PBEsol gives randomly placed Ru atoms on Al sites in AlRu (Pm-3m) (6% Al-site defects, equivalent to 2.8 in every 100 lattice sites, spins initialized ferromagnetically) a typical Al–Al NN distance of 2.95 Å, a typical shortest Al–Ru distance for each Al atom of 2.57 Å and a typical Ru–Ru NN distance of 2.95 Å.